[r2SCAN+rVV10] Ta3S4 (P3m1): cell volume per atom = 18 Å³ per atom
[DD-RSH-CAM with spin-orbit coupling] AgCuCdSiSe4 (I-4): calculated DD-RSH-CAM minimum direct gap minus fundamental gap = 0.00 eV
[HSE] Be3(PO4)2 (Fdd2): net spin moment = 0.0 μB/atom
[r²SCAN] BaTb2O4 (P2_1/m): formation enthalpy = -3.6 eV per atom